Computed values

Q: What does LDA give for a sheet of CoSe (two layers, turned 180°, Se over Se)?
A: The electronic density of states near the Fermi level (within about 0.2 eV) is 0.979 states/eV per atom and the interlayer binding energy of the bilayer is 0.235 J/m^2.

Task: estimate the LDA+SOC result for a sheet of Ni3GeTe2.
Answer: electronic density of states near the Fermi level (within about 0.2 eV) 0.570 states/eV per atom

Q: What does LDA give for a sheet of SnAsSe3 (two layers, turned 180°, Se over Se)?
A: The electronic density of states near the Fermi level (within about 0.2 eV) is 0.527 states/eV per atom.

Task: estimate the MVS result for a sheet of Ni2AsSe2 (two layers, parallel, Se over Se).
Answer: electronic density of states near the Fermi level (within about 0.2 eV) 0.484 states/eV per atom

Task: estimate the LDA result for a sheet of Ni2SnTe2 (two layers, turned 180°, Te over Te).
Answer: electronic density of states near the Fermi level (within about 0.2 eV) 0.639 states/eV per atom and interlayer binding energy of the bilayer 0.255 J/m^2

Q: What does rVV10 give for a sheet of TaSe2?
A: The electronic density of states near the Fermi level (within about 0.2 eV) is 0.630 states/eV per atom.

Task: estimate the LDA result for a sheet of Ta2CSeTe (two layers, parallel, Te over Ta).
Answer: electronic density of states near the Fermi level (within about 0.2 eV) 0.156 states/eV per atom and interlayer binding energy of the bilayer 0.283 J/m^2

Task: estimate the r²SCAN+rVV10 result for a sheet of MnSeTe (two layers, turned 180°, Se over Se).
Answer: electronic density of states near the Fermi level (within about 0.2 eV) 0.341 states/eV per atom, spin polarization around the Fermi energy 76.69 %, largest on-site spin moment 3.578 μ_B and interlayer binding energy of the bilayer 0.367 J/m^2

Task: estimate the LDA result for a sheet of Ni3GaTe2 (two layers, turned 180°, Te over Ga).
Answer: electronic density of states near the Fermi level (within about 0.2 eV) 0.623 states/eV per atom and interlayer binding energy of the bilayer 0.349 J/m^2

Q: What does SOGGA give for a sheet of Mn2SSe2 (two layers, turned 180°, Se over Se)?
A: The electronic density of states near the Fermi level (within about 0.2 eV) is 0.454 states/eV per atom, the spin polarization around the Fermi energy is 30.49 % and the largest on-site spin moment is 3.731 μ_B.

Task: estimate the PBEsol+SOC result for a sheet of Mn2Ga2Se5 (remark: not the ground state).
Answer: electronic density of states near the Fermi level (within about 0.2 eV) 0.238 states/eV per atom, largest on-site spin moment 4.184 μ_B and maximum magnitude of the site-projected orbital moment 0.018 μ_B

Task: estimate the r²SCAN result for a sheet of NiTe (two layers, parallel, Te over Ni).
Answer: electronic density of states near the Fermi level (within about 0.2 eV) 0.741 states/eV per atom